{"compound": "Pd₂TeS₃(001)", "space_group": "P2₁", "system": "12.4 Å film", "method": "PBE", "remark": "doubtful: the cells may differ in a second way, such as a distortion that only some of them made, so their differences needn't come from the stated change", "average nearest-neighbour interatomic distance [Å]": 2.335, "slab thickness d between the centres of the outermost atoms [Å]": 11.78, "smallest interatomic separation [Å]": 2.094}
{"compound": "HfZrTi₆N₈", "space_group": "Amm2", "method": "r2SCAN", "average nearest-neighbor distance around Hf (CN = 6) [Å]": 2.169}
{"compound": "Na₃PN₂O₆(010)", "space_group": "Imm2", "system": "10.5 Å film", "method": "HSE06@PBE", "CBM depth below vacuum [eV]": 2.3}
{"compound": "HfGe₂ (hafnium digermanide)", "space_group": "Cmcm", "system": "(001)-oriented surface, 7.5 Å film", "method": "PBE", "electron work function [eV]": 4.1}
{"compound": "β-tin Si", "space_group": "I41/amd", "system": "(110) surface, 6.8 Å film", "method": "LDA", "remark": "doubtful: the k-mesh, or the interpolation on it, may be too coarse", "N(E) within ~0.2 eV of EF [states/eV per atom]": 0.445}
{"compound": "Pd", "space_group": "Fm-3m", "method": "WC+SOC", "remark": "doubtful", "N(E) within ~0.4 eV of EF [states/eV per atom]": 1.594}
{"compound": "Ga2AlSb3", "space_group": "C2221", "system": "(110) surface, 17.4 Å film", "method": "r2SCAN+D3(BJ)-ATM", "CBM depth below vacuum [eV]": 4.1}
{"compound": "CoPd", "space_group": "P-6m2", "method": "PBEsol", "lattice constant a [Å]": 2.652, "c [Å]": 4.186, "volumetric mass density [g cm⁻³]": 10.77, "average nearest-neighbour interatomic distance [Å]": 2.593, "smallest interatomic separation [Å]": 2.593}
{"compound": "Ga3AsSb2", "space_group": "P3m1", "method": "PBEsol", "remark": "doubtful", "N(E) within ~0.2 eV of EF [states/eV per atom]": 0.030}
{"compound": "PbSnSSe(11-20)", "space_group": "R3m", "system": "8.5 Å film", "method": "PBE", "surface energy σ [J m⁻²]": 0.2}
{"compound": "1T-hafnium disulfide", "space_group": "P-3m1", "method": "PBE+D3(BJ)", "electron band mass [m_0]": 0.55}
{"compound": "SiGe", "space_group": "Imm2", "system": "In substituting for Si (site 1 of 3), 1 in 15", "method": "revPBE", "remark": "doubtful: it includes the strain energy of another functional's geometry", "substitution energy [eV]": 1.0}